DFT results

1. monoclinic β-Ga2O3 (C2/m) with 8.33% of the Ga atoms replaced by Mo (3.2×10²¹ cm⁻³), r2SCAN cell dimensions of the dopant-free crystal, periodic neutral dopants on 6-coordinate sites with O ligands, spin-orbit effects excluded: HSE06 on r2SCAN geometries (remark: not checked against measurements) calculated mean energy of the majority-spin Mo d level in the gap (above the valence band edge) 2.62 eV, calculated bottom of the majority-spin Mo d level in the gap (above the valence band edge) 2.23 eV, calculated top of the majority-spin Mo d level in the gap (above the valence band edge) 2.83 eV, filling of the majority-spin Mo d level in the gap 100 %, share on Mo of the majority-spin Mo d level in the gap 79 %